Formula & Symmetry & Case & Method & Remark & Result & expt. \\
\hline
GaAlN2 & P-3m1 & - & HSE06+D3 & - & calculated direct gap E_g,dir 3.635 eV & - \\
NaLi2AcP2 & P-3m1 & - & HSE12 & - & calculated direct gap E_g,dir 2.085 eV; median optical excitation energy 5.045 eV & - \\
Cd4STe3 & R3m & - & HSE & - & calculated direct gap E_g,dir 1.118 eV & - \\
Ga2Sc3N5 & C2/m & - & GW (G0W0@PBE) & - & calculated direct gap E_g,dir 2.543 eV & - \\
B5PAs3Sb & R3m & ε_biax = +1% in the (0001) plane & r²SCAN & - & calculated direct gap E_g,dir 1.562 eV & - \\
Cs2AlInC4O12 & P-1 & - & GW (G0W0@HSE06) & - & calculated direct gap E_g,dir 7.426 eV & - \\
AgCNSe & Pnnm & -1.2% biaxial strain in the (010) plane & HSE12 & - & calculated direct gap E_g,dir 3.490 eV & - \\
NaCuHgSiS4 & I-4 & - & SCAN & - & calculated direct gap E_g,dir 0.970 eV & - \\
triclinic magnesium pyrovanadate & - & uniaxially strained by -1% along [010] & r²SCAN+rVV10 & doubtful: the cell isn't fully relaxed & calculated direct gap E_g,dir 3.077 eV & - \\
Rb2TeCl4Br2 & I4/mmm & +1.6% [110] uniaxial strain, lateral dimensions fixed & TASK & - & calculated direct gap E_g,dir 3.400 eV & - \\
C10H4Cl2N4Se4 & P21/c & on the lattice of C10H4Cl2N4S4 & r²SCAN+D3(BJ)-ATM & - & calculated direct gap E_g,dir 1.383 eV & - \\
Ga2Al3BAs6 & Cm & ε_biax = +1.2% in the (010) plane & M08-SO & - & calculated direct gap E_g,dir 3.366 eV & - \\
4H-germanium & - & - & HSE & - & calculated direct gap E_g,dir 0.535 eV & - \\
Hf3ZrS2Se6 & P3m1 & - & HSE06+D3(BJ) & - & calculated direct gap E_g,dir 1.776 eV & - \\
SrAl2ZrO6 & R32 & - & GW (G0W0@r²SCAN) & - & calculated direct gap E_g,dir 5.434 eV & - \\
dialuminum triselenide & Pna2_1 & at 6 GPa & GW (G0W0@r²SCAN) & - & calculated direct gap E_g,dir 1.814 eV & Al2Se3 (wurtzite, P63mc) at ambient pressure: band gap = 3.1 eV (298 K) \\
Hf2Zr2Se7Te & Pm & uniaxially strained by +0.75% along [100] & HSE06+D3 & - & calculated direct gap E_g,dir 0.493 eV; elastic strain energy 0.458 meV/atom; uniaxial tensile stress (negative in compression) 0.781 GPa & - \\
NaLuTe2 & R-3m & - & HSE & - & calculated direct gap E_g,dir 3.251 eV; reciprocal of the direction-averaged inverse hole effective mass 0.309 m₀ & - \\
C4H4As8 & P21/c & - & DD-RSH-CAM & doubtful & calculated direct gap E_g,dir 0.938 eV & - \\
Cs2PbCl2At2 & I4/mmm & - & HSE & - & calculated direct gap E_g,dir 3.059 eV; reciprocal of the direction-averaged inverse hole effective mass 0.771 m₀ & - \\
ZnN6 & C2 & - & HSE & - & calculated direct gap E_g,dir 4.827 eV; median optical excitation energy 7.199 eV & - \\
ZrS2Br2 & C2/m & - & GLLB-SC & - & calculated direct gap E_g,dir 2.621 eV & - \\
lanthanum orthochromite & Imma & - & r²SCAN & - & calculated direct gap E_g,dir 2.473 eV & LaCrO3 (Pnma): band gap = 3.21 eV (powder) \\
Mg2Hg2ZnTe5 & I-4m2 & ε_biax = +2% in the (001) plane & HSE & - & calculated direct gap E_g,dir 1.261 eV & - \\